Simulation summary

chalcopyrite CuGaSe2 in I-42d, (110) surface, 5.9 Å film
functional: LDA
E_surf: 0.5 J/m²

tetragonal ordered AlAs0.8Sb0.2 in I-4m2, (100) slab, 4.1 Å slab
functional: HSE06
theoretical bandgap energy: 2.1 eV

orthorhombic Ta2TiMoS8 in Pmm2
functional: LDA
DOS near EF (about ±0.4 eV): 0.620 states/eV per atom

trigonal cobalt dichloride (CoCl2) in P-3m1, free-standing 2D crystal, thickness of 2 layers
functional: TPSS
E_vac − E_VBM: 6.6 eV

cubic ordered Sc0.75Al0.25N in Pm-3m, O_i^0 center, 32-atom supercell, elemental reference states
functional: vdW-DF-cx
remark: doubtful: it includes the strain energy of another functional's geometry
defect formation energy: 1.1 eV

tetragonal Mg2CdZnO4 in P4/mmm, P_O center (next to 2 Cd and 4 Mg), 1 of 16 replaced
functional: r2SCAN
remark: doubtful
total magnetization of the cell: 0.259 Bohr magnetons
max. atomic spin moment ms: 0.057 Bohr magnetons

α-Bi2O3 in P21/c
functional: PBE+D3
theoretical lowest direct bandgap: 2.554 eV
measured: Bi2O3 (β, tetragonal, P-421c): band gap = 2.58 eV

monoclinic ordered In0.5Ga0.5As in Cm, (010) slab, 8.4 Å slab
functional: PBE
E_surf: 0.5 J/m²

monoclinic Ga2Sc3InN6 in Cm
functional: PBEsol
hole effective mass mh* harmonically averaged over directions: 0.627 m0

tetragonal Sr2HfTiO6 in I4/m
functional: PBE+U
remark: doubtful
effective mass of electrons: 0.81 m0

cubic ordered Mg0.25Zn0.75O in Pm-3m
functional: r2SCAN
maximum zone-centre vibrational frequency of the computational cell: 492.8 cm^-1
ΔE_mix vs. Fm-3m MgO and Fm-3m ZnO: -3.531 meV atom⁻¹

TiNbCN in P4/mmm, (110) surface, 4.4 Å film
functional: PBEsol
remark: doubtful: it includes the strain energy of another functional's geometry
E_surf: 1.7 J/m²

monoclinic ordered Sb2Te2.5Se0.5 in Pm
functional: r2SCAN+D3(BJ)
theoretical electronic gap between occupied and empty levels: 0.141 eV

cubic ordered Cd0.75Hg0.25Se in P-43m
functional: Stillinger-Weber (force field)
V/N: 28 Å^3/atom

RuFe2Ni3 in P4/mmm
functional: r2SCAN
theoretical bandgap energy: 0.0 eV

rhombohedral ordered AlP0.5As0.5 in R3m
functional: revPBE+D3(BJ)
remark: doubtful: it includes the strain energy of another functional's geometry
formation energy from the elements: -0.4 eV atom⁻¹

ZrSnS4 in P2/m
functional: r2SCAN
remark: doubtful: it includes the strain energy of another functional's geometry
formation energy from the elements: -1.1 eV atom⁻¹

NiFe, thin (110)-oriented layer, approx. thickness: 9 Å, orientation: {100} (parent cubic basis), substitution: Mn for outermost Fe
functional: PBE
magnetic moment: 1.9 μB per atom

cubic Cs2AgAlCl6 in Fm-3m
functional: PBE
theoretical maximum gap around the Fermi energy: 2.229 eV
theoretical electronic gap between occupied and empty levels: 2.229 eV

rhombohedral InGaO3 in R32, Hg_Ga center, 1 of 8 replaced
functional: PBEsol
ΔE_sub: 5.5 eV

tetragonal TiBrCl in P4/nmm
functional: RPBE
max. atomic spin moment ms: 1.685 Bohr magnetons

Bi2BrI5 in Cm, neutral Br interstitial, 24-atom cell, from the pure elements
functional: MACE-MPA-0+D3(BJ) (machine-learned potential)
defect formation energy: 0.2 eV

alpha-quartz SiO2 in P3121, neutral Li interstitial, 27-atom cell, Si-rich
functional: PBEsol
remark: doubtful: it includes the strain energy of another functional's geometry
defect formation energy: 1.2 eV

WSe2, sheet
functional: PW91
E_vac − E_VBM: 5.1 eV

monoclinic GeBiTe2 in P2/m, (110) slab, 12.3 Å slab
functional: PBE
remark: doubtful
DOS near EF (about ±0.2 eV): 0.237 states/eV per atom

tetradymite-type Sb2SeTe2, free-standing 2D crystal, thickness of 3 layers
functional: RPBE+D3(BJ)
remark: doubtful
hole effective mass mh* harmonically averaged over directions: 0.455 m0

karrooite (magnesium dititanate) in Cmcm, (001) slab, 10.1 Å slab
functional: PBEsol
electron affinity: 4.0 eV

Ge2BiSb3Te8 in Pm, sheet, 1 layer
functional: HSE06@PBE
theoretical lowest direct bandgap: 0.896 eV

orthorhombic TiGeO4 in Cmmm
functional: PW91
theoretical bandgap energy: 1.2 eV

L12 Pd3Fe
functional: PBEsol
lattice parameter a: 3.824 Å
ρ: 11.14 g/cm³
average nearest-neighbor distance: 2.704 Å
minimum nearest-neighbour distance: 2.704 Å
measured: a = 3.848 Å (L1_2)

VCoSi in F-43m, (110) surface, 3.8 Å film
functional: PBE
E_surf: 2.5 J/m²

quaternary Heusler VFeCoSi, Co_Fe^0 center, 32-atom supercell, elemental reference states
functional: PBE
defect formation energy: 0.1 eV